formula; space group; theory; net magnetization [Bohr magnetons per atom]
KCeSe4; P4/nbm; r2SCAN+rVV10; 0.0